First-principles data

1. K2FeO4 in Pnma: r2SCAN+U volume 16.2 Å^3/atom
2. B1 O4 Sc1 V1 in No. 62: HSE06 magnetization M 0.00 μB/atom
3. Mn1 Ni1 Se2 in No. 160: r2SCAN calculated minimum direct band gap 0.98 eV
4. Mn5 O6 in No. 5: r2SCAN+U calculated density 4.92 g/cm^3, formation energy with respect to competing phases 74 meV per atom
5. Cu1 Hg1 Te2 Tl1 in No. 62: r2SCAN+rVV10 calculated density 8.38 g/cm^3, formation energy with respect to competing phases 51 meV per atom, cohesive energy 2.60 eV atom⁻¹
6. La5Pb3 in P63/mcm, no spin: PBE volume 35.6 Å^3/atom
7. Ir2 Lu1 Si1 in No. 166: PBE calculated energy gap 0.00 eV
8. Al1 Au3 in No. 221: r2SCAN calculated density 15.27 g/cm^3, formation energy with respect to competing phases 89 meV per atom, cohesive energy 3.63 eV atom⁻¹, density of states at the Fermi level 0.29 per eV per atom